Simulation summary

NiBaGe2 (No. 63) was studied in HSE06, where its computed band gap equals 0.0 eV.
Within rSCAN, IrGe (Pnma) (at 3 GPa) is found to have a computed band gap of 0.0 eV. When IrGe (B13, MnP type, Pnma) at ambient pressure is measured, the band gap is 0 eV (a metal, no gap).